{"formula": "melt-quenched amorphous InGaZnO4 (quench rate 3 K/ps)", "case": "In atom (bonded to 6 O; 2.90 Å from the defect) at interstitial H (charge -1; as H on metal; nearest metals Ga at 1.7 Å, Zn at 1.8 Å, Ga at 2.5 Å, In at 2.9 Å and In at 3.2 Å)", "xc": "LAK on r2SCAN geometries", "remark": "such values missed their lab check, which had only other elements; a learned potential made the glass; usually not the lowest form at this charge", "quadrupole coupling C_Q of ¹¹⁵In [MHz]": -312}